Crystal; Case; Theory; Remark; Result
β-phase Si3N4(0001) covered by 6.0 OH and 6.0 NH per nm²; "reaction C3H9OSi* + H* → C3H10OSi at a full inhibitor layer of (dimethylamino)trimethylsilane (bound by SiMe3(NMe2) + H* → SiC3H9* + C2H7N; 2.0 per nm²), 1.50 nm² periodic slab model"; r²SCAN+rVV10; "this method missed its lab check on layers' densities and losses; the product isn't quite the equation's; the slab has a lower form"; ΔE_rxn to the separated products 4.35 eV
the reaction Ti(CH3CH(CH2)CH3)Br3* → TiBr3* + CH3CH(CH2)CH3* on Al-terminated Al3Ti(110); -; rev-vdW-DF2; this method missed its lab check; forward activation barrier from the adsorbed reactant 0.41 eV